We ran PBEsol on AlAsS$_4$ [I$\bar{4}$] and found that its shear modulus (Hill average) is 13.09 GPa, its Young's modulus (Hill average) is 32.27 GPa, its elastic constant C11 is 37.28 GPa, its elastic constant C12 is 0.50 GPa and its elastic constant C13 is 20.80 GPa. When Au$_5$Cd [P$\bar{6}$2m] is calculated with HSE06, the calculated band gap is 0.00 eV.